DFT results

crystal	space group	system	method	remark	result
an O vacancy with added N near the interface of amorphous Al2O3 on ZnO(11-20)	-	0.5 Å into the amorphous Al2O3 from interface 1	HSE06	one site in one model; this method missed its lab check	isotropic N-14 hyperfine coupling of the atom with the most spin (charge state +2) 36.8 MHz
bare Pnma-NiSi(010) (shortest cell edge along b)	-	surface Si atom (bonded to 4 Ni, and to C and Co of the adsorbate; 0.2 Å above the adsorbate-free surface's top heavy atom) beside intact adsorbed CoCp(CO)2, surface concentration Γ = 0.89 nm⁻²	r2SCAN+rVV10	the thin slab distorts; the surface is metastable, as it has a lower form; partly dissociated, with a bond stretched by over 18%	shortest bond length Si-Ni 2.28 Å; longest bond length Si-Ni 2.42 Å; bond length Si-C (to the adsorbate) 2.22 Å; bond length Si-Co (to the adsorbate) 2.24 Å
reaction SiF3-SiH(SiH3)2 + OH⁻ (Si-Si cleavage, aqueous, Si cluster model)	-	1 M etchant, 3 more waters treated explicitly, associative channel, distinct from the lowest-lying path found	LC-ωPBE-D3(BJ)/SMD//B3LYP-D4	this method missed its lab check; rough, as a constrained structure stands in for a saddle	Gibbs energy barrier at 25 °C (largest rise from the reactants or any minimum reached first) 70.9 kJ/mol
H-covered diamond(110)	-	neutral Ge atom on C's site, 1.07 nm² cell	ωB97M-V//r2SCAN+rVV10	r2SCAN+rVV10 missed its lab check	segregation energy from the fifth atomic layer to the top atomic layer (negative if favourable) -3.19 eV; segregation energy from the fifth atomic layer to the second atomic layer (negative if favourable) -1.20 eV; segregation energy from the fifth atomic layer to the third atomic layer (negative if favourable) -0.29 eV; segregation energy from the fifth atomic layer to the fourth atomic layer (negative if favourable) -0.06 eV
PtAl2	Fm-3m	unsupported (110) film with a thickness of 0.83 nm, made, 4 atomic layers thick, [1-10] transport at 300 K, states projected onto atom-centered spheres	r²SCAN	-	share of the ballistic conductance (layer 1 from the top, Al/Pt) 25.5 %; share of the ballistic conductance (layer 2 from the top, Al/Pt) 24.5 %
HfO2	Pca21	N on O's site, on the O site with 3 Hf neighbours at a mean 2.10 Å, net spin 0 μB at charge +1 and 1 μB at charge 0	r²SCAN	a lower electronic state was found; such energies were too low in their lab check	vertical emission energy if radiative (electron capture at charge +1) 0.08 eV; vertical photoionization energy (hole release from charge +1) 4.85 eV
clean (110)-oriented GaAs surface	-	Hf atom (bonded to 4 N, and to As of the surface) of intact adsorbed Hf(NMe2)4, surface concentration Γ = 0.74 nm⁻²	HSE06 ΔSCF on r2SCAN+rVV10 geometries	its lab check passed, but had no case like this; its calibration, in a metal, may not carry over; less sure for a transition metal in a compound	core-level Hf 4f7/2 binding energy (from the vacuum level of the adsorbate-free surface, calibrated to one measured line) 20.95 eV
rock salt Zn0.67Mg0.33O with S on 4.17% of the anion sites	-	zero pressure, one Zn32Mg16O46S2 SQS	r2SCAN+rVV10	-	volume per cation site 19.55 Å³
α-cristobalite SiO2(101) with 4.9 single silanols per nm²	-	reaction O-GaEt2* + H2O2 → O-GaEt(OOH)* + C2H6 (co-reactant's ligand exchange; following O-H* + GaEt3 → O-GaEt2* + C2H6; the grafted Ga is bonded to one O and one OH of the surface), 1.63 nm² cell	rev-vdW-DF2//r2SCAN+rVV10	r2SCAN+rVV10 missed its lab check on barriers	activation barrier (from the adsorbed state) 1.00 eV; transition-state energy (relative to the separated reactants) 0.24 eV; reverse barrier (from the adsorbed products) 1.13 eV
diamond cubic Si	Fd-3m	Cl–C defect pair (Cl_i–C_Si), spin magnetic moments of 1 and 0 μB in charge states 0 and -1, respectively, metastable in charge state 0	HISS	it has rearranged away from the named sites; such values missed their lab check	relaxation energy (charge 0, from the geometry of charge -1) 0.25 eV; Huang Rhys factor (charge 0, from the geometry of charge -1) 15; effective phonon energy (charge 0, along the 0/-1 configuration coordinate) 16 meV; relaxation energy (charge -1, from the geometry of charge 0) 0.29 eV; Huang Rhys factor (charge -1, from the geometry of charge 0) 16; effective phonon energy (charge -1, along the 0/-1 configuration coordinate) 19 meV
Pr-substituted m-phase Hf0.5Zr0.5O2 (P21/c) with a Pr cation fraction of 6.25% and a compensating O-vacancy fraction of 1.56%	-	zero pressure, one Hf15Zr15Pr2O63 SQS	r²SCAN	not checked against measurements	energy relative to the polar Pca21 phase -31.6 meV per formula unit
rhombohedral LaAlO3	R-3c	He migration by the interstitial mechanism, path: the lowest for long-range travel, charge 0	r²SCAN	rough, as the host's stress is far from linear; depends on the cell's size; not checked against measurements	migration volume (positive if pressure raises the barrier) 2.1 Å³; slope of the migration barrier with tensile biaxial strain in the (001) plane -145 meV/%; slope of the migration barrier with tensile strain under uniaxial stress along [100] (minimum over orientations) -184 meV/%; slope of the migration barrier with tensile strain under uniaxial stress along [100] (maximum over orientations) 43 meV/%
zincite (ZnO)	-	Re on the Zn site (Re_Zn), charge +2, spin 3/2, about Cs symmetry, nucleus: Zn with 4 O at 1.96 to 2.07 Å, 3.47 Å from the atom with the most spin, mean of 2 alike	HSE06	the isotropic part lacks core polarization	isotropic ⁶⁷Zn hyperfine coupling a 3.50 MHz; axial ⁶⁷Zn hyperfine coupling b (A∥ = a + 2b) 0.26 MHz
the transition state of the gas-phase protolysis ReCl5 + HN(CH3)2 → Re(N(CH3)2)Cl4 + HCl	-	triplet path	ωB97X-D3(BJ)	-	H-Cl distance (forming bond) 1.42 Å; H-Cl Mayer bond order (forming bond) 0.69
Hf_Al defect near the interface between amorphous HfO2 and the amorphous Al2O3 beneath it	-	site in the amorphous Al2O3 film, 1.1 Å off interface 1, CN = 5 (O)	HSE06	one site in one model; this method missed its lab check	isotropic Hf-177 hyperfine coupling of the atom with the most spin (charge state 0) 184.9 MHz
polar orthorhombic (Pca21) ZrO2 with Mg on 6.25% of the cation sites and compensating vacancies on 3.12% of the O sites	-	clamped to the polar phase's (001) plane at +2% biaxial strain, in its own lowest orientation, one quasi-random Zr30Mg2O62 cell	r2SCAN+rVV10	-	effective coordination number of Mg 5.3; mean bond length of Mg 2.099 Å; effective coordination number of Zr 6.4; mean bond length of Zr 2.144 Å; effective coordination number of O 3.3; mean bond length of O 2.143 Å
a-In-Zn-O (cation ratio In:Zn = 1:3)	-	O atom (neighbours Zn at 1.94 Å (which has 4 O), Zn at 1.98 Å (4 O), In at 2.14 Å (5 O), In at 2.49 Å (6 O); 2.4 Å from the defect) at interstitial H (charge -1; as H on metal; nearest metals Zn at 1.7 Å, In at 1.9 Å, Zn at 2.2 Å, In at 2.5 Å and Zn at 2.9 Å)	r²SCAN	such values missed their lab check; a learned potential made the glass; usually not the lowest form at this charge	quadrupole coupling C_Q of ¹⁷O -1.74 MHz; field-gradient asymmetry η 0.73
hydrolysis of the Al–N bond in the AlN cluster model Al(OH)F(H2O)-NHAl(OH)2(H2O) by H2O in aqueous solution	-	3 extra explicit H2O, pure water, hydrolysis reaction	r2SCAN-D4/SMD//B3LYP-D4	this method missed its lab check; the change with temperature is unreliable; the metal has fewer neighbors than in many solids, so may react far more easily than its film; the metal may hold too few waters; ωB97M-V's barriers on metals are below measured ones; forms with a further bridge, which can be much lower, were left out	log10 of the Eyring rate per bond in s⁻¹ (80 °C, in pure water) 5.5; log10 of the Eyring rate per bond in s⁻¹ (160 °C, in pure water) 6.6
amorphous In-Ga oxide (In:Ga = 1:2)	-	Ga atom (bonded to 4 O; 3.89 Å from the defect) at interstitial H (charge -1; as a hydroxyl; nearest metals Ga at 2.4 Å, Ga at 2.4 Å, Ga at 2.5 Å, In at 2.6 Å and Ga at 3.1 Å)	r²SCAN	such values missed their lab check; a learned potential made the glass; metals trap two of the electrons, and in HSE06 such forms are almost never as stable as charge +1; includes a lasting rearrangement of the glass	quadrupole coupling C_Q of ⁷¹Ga -11.0 MHz; field-gradient asymmetry η 0.74
Cu	Fm-3m	unsupported (110) film with a thickness of 1.14 nm, made, 9 layers of atoms, upper face decorated with ordered hydrogen adatoms (5.5 nm⁻²), J ∥ [1-10], T = 300 K	r²SCAN	not checked against measurements	ballistic conductance per width (Fermi level shifted by -0.2 eV) 9.15 G₀/nm; ballistic conductance per width (Fermi level shifted by -0.1 eV) 11.1 G₀/nm; ballistic conductance per width (Fermi level shifted by +0.1 eV) 10.3 G₀/nm; ballistic conductance per width (Fermi level shifted by +0.2 eV) 10.1 G₀/nm
aqueous conversion of [Cu(C10H8N2)(H2O)4]²⁺ (octahedral, doublet, ligand bound by 2 ring N) to [Cu(C10H8N2)(H2O)3]²⁺ (square pyramidal, doublet, ligand bound by 2 ring N)	-	balanced by liquid water; ligand, in any protonation state: 2,2′-bipyridine	ωB97M-V/SMD//B3LYP-D4 with no outer waters	not checked against measurements	standard Gibbs energy change at 25 °C 5.0 kJ/mol
interstitial H in amorphous In-W-O with an In/W atomic ratio of 14/1	-	mean over sites, Fermi level at the conduction band minimum, against ½H2	HSE06 (relaxed in HSE06)	a learned potential made the glass; not checked against measurements; single trapped electrons weren't searched, and may be lower in hybrids	formation energy (charge +1) -0.98 eV; formation energy (charge -1, counting only the hydride at -1) 1.28 eV
monoclinic ZrO2	P2_1/c	N–C defect pair (N_O–C_O), charge 0, spin 1/2, on the O site with 4 Zr at a mean 2.21 Å and the O site with 3 Zr at a mean 2.09 Å, about C1 symmetry, nucleus: O with 4 Zr at 2.12 to 2.28 Å, 3.4 Å from the atom with the most spin	HSE06	this charge is never the stable one	isotropic ¹⁷O hyperfine coupling a -8.24 MHz; axial ¹⁷O hyperfine coupling b (A∥ = a + 2b) -2.22 MHz; quadrupole coupling eQVzz/h of ¹⁷O -1.03 MHz; field-gradient asymmetry η 0.48; net spin on the atom (in its Voronoi cell) 0.017 electrons; net s spin on the atom (in its PAW sphere) 0.001 electrons
Al(CH3)2Cl adsorbed on Al-terminated Al3Ti(110) precovered with 10.0 Cl per nm²	-	1.4 nm² cell	rev-vdW-DF2	this method missed its lab check on clean surfaces; the surface itself rearranges; the layer rearranges into a lower form than its reference; an adsorbed state may be short-lived; an adsorbate has partly split; may include a further rebuilding of the surface	change in adsorption energy from the clean surface (positive if weaker) 3.43 eV
β-Si3N4(0001) at 6.0 Si-H/nm² plus 6.0 NH/nm²	-	etch step (*N)2(*NH)SiH + HF(g) + H2O(g) → (*N)2SiHF···*NH2 + H2O(g) (HF adding across the Si-N back bond (to *NH), with H2O as the proton's relay), A_cell = 1.50 nm²	r2SCAN+rVV10	not checked against measurements	co-adsorption energy of both molecules before reaction (negative if bound) -1.05 eV; reaction energy (from the separated reactants to the separated products) -0.01 eV; reaction energy (from the separated reactants to the adsorbed products, before desorption) -0.44 eV; desorption energy of the gaseous product 0.43 eV
single-layer SnS-type SnSiSe2 with upper Si/Se and lower Sn/Se atoms	-	zigzag-direction polar variant, lattice of the polar phase	r²SCAN	not checked against measurements; the gap closes away from the polar form, so it's sensitive to the k-mesh	energy relative to the polar form 792.70 meV per 4-atom cell
wurtzite GaN	-	Mg–Cd defect pair (Mg_Ga–Cd_Ga), total spin moment of 1 μB in the -1 charge state and 0 μB in the -2 charge state	HISS	the pair isn't bound at some charges; this method missed its lab check	transition level above valence band (-1/-2) 1.49 eV; transition level below conduction band (-1/-2) 2.57 eV
reaction Ni(iPr-dad)2(g) + 2 SiH3N(CH3)2(g) → NiSi2(s) + 2 iPr-dad(g) + 2 CH3CN(g) + 6 H2(g)	-	iPr-dad: 1,4-diisopropyl-1,4-diazabutadiene	rev-vdW-DF2	this method missed its lab check, putting depositions too far uphill	electronic reaction energy 2.96 eV; reaction free energy with each gas at 1 bar (200 °C) -2.54 eV; reaction free energy with each gas at 1 bar (300 °C) -3.49 eV; reaction free energy with each gas at 1 bar (400 °C) -4.45 eV
MoC	P-6m2	Pd migration by the vacancy mechanism, on C's site, paired with a vacancy of C, rich limits set by the pure elements or spontaneous vacancies, ignoring other compounds	optB86b-vdW on r2SCAN geometries	the same calculation in r2SCAN missed its lab check; an upper bound; diffusion in real samples may be far faster	activation energy of diffusion with equilibrium vacancies (Mo-rich) 3.75 eV; activation energy of diffusion with equilibrium vacancies (C-rich) 4.20 eV
H3PO4-mediated Si–O bond scission in the SiO2 model cluster Si(OSiH3)F2-OSiH3 in water	-	1 M etchant, 6 more waters treated explicitly, associative channel, distinct from the lowest-lying path found	r2SCAN-D4/SMD//B3LYP-D4	this method missed its lab check	Gibbs energy barrier at 25 °C (largest rise from the reactants or any minimum reached first) 64.7 kJ/mol
Si3H8* on CoSi2(111) (Si-terminated) with 5.4 Co per nm² pre-adsorbed	-	slab cell with a surface area of 1.12 nm²	RPBE//rev-vdW-DF2	the same calculation in rev-vdW-DF2 missed its lab check on clean surfaces; a pose with a barely broken bond is lower; an adsorbed state may be short-lived; it may split as it lands	adsorption energy (negative if bound) -1.82 eV
hydroxylated anatase TiO2(001) at a terminal OH coverage of 4.7 nm⁻²	-	C atom (bonded to 3 H and O; one of 4 alike) of intact adsorbed Hf(OMe)4, surface concentration Γ = 0.78 nm⁻²	PBEsol ΔSCF on r2SCAN+rVV10 geometries	not checked against measurements; the real surface's full reconstruction is left out	core-level C 1s binding-energy shift (relative to C bonded to 3 H and O in gaseous Hf(OMe)4) -0.27 eV